compound, symmetry, case, theory, volume [Å³/atom]
Pt5Au, No. 65, -, r2SCAN, 16
Ti6AlGaN2, Amm2, -, r2SCAN, 14
CoCuSn6, R-3, -, optPBE-vdW, 24
Sr2CoB2O6, No. 12, biaxially strained by +3% in the (001) plane, PET-OMat-S (machine-learned potential), 12